Calculated properties

With DFT-HSE06, we obtain for the (11-20) surface of PdNi2InSb (P3m1) (6.3 Å film) a work function of 4.54 eV. Calculations on the (11-20) surface plane of Al4GaAg2 (R-3m, #166) (7.5 Å thick) with r²SCAN+D3(BJ) yield a work function of 4.30 eV. Calculations on a (010) film of AgInTiS3 (about 8 Å thick (on the ordered crystal's own axes)) with DFT-PBEsol yield a work function of 4.46 eV. Calculations on the (010) surface plane of ZnNiRh4 (C2/m, #12) (15.7 Å thick) with DFT-PBEsol yield a work function of 4.43 eV. With DFT-r2SCAN, we obtain for the (11-20) surface plane of ZnPd2Mg6 (P-3m1, #164) (9.2 Å thick) a work function of 3.90 eV. Calculations on the (110) surface plane of GaO (Imm2, #44) (8.6 Å thick) with DFT-r2SCAN yield a work function of 5.23 eV. With DFT-HSE06, we obtain for the (010) surface plane of CuY2Te (Cmcm, #63) (11.2 Å thick) a work function of 3.70 eV. With HISS, we obtain for the (10-11) surface of AlB2 (P6/mmm) (14.2 Å film) (remark: doubtful) a work function of 4.37 eV. With DFT-r2SCAN, we obtain for the (110) surface of WMo2Cr (P4/mmm) (8.7 Å film) a work function of 4.69 eV. Calculations on Br substituting for Se (site 1 of 7) in a sheet of In2Ga6Se7S (1 in 14) with DFT-r2SCAN (remark: doubtful) yield a work function of 3.85 eV. With HSEsol, we obtain for the (110) surface of Zr3Ni (Cmcm) (12.3 Å film) a work function of 3.48 eV. Calculations on the (10-11) surface of Ti2Ni2Zn3 (R-3m) (10.7 Å film) with DFT-r2SCAN yield a work function of 3.35 eV. With HLE17, we obtain for the (110) surface plane of AmP (Fm-3m, #225) (8.0 Å thick) a work function of 4.00 eV. Calculations on the (100) surface plane of FeRu2V5 (I4/mmm, #139) (8.3 Å thick) with DFT-PBEsol yield a work function of 4.83 eV. With DFT-HSE06, we obtain for the (100) surface plane of Rh2Si (Pnma, #62) (10.7 Å thick) a work function of 4.39 eV. With DFT-r2SCAN, we obtain for a thin (11-20)-oriented layer of NiBaF6 (around 11 angstroms thick, outermost fluorine swapped out for chlorine) a work function of 6.41 eV.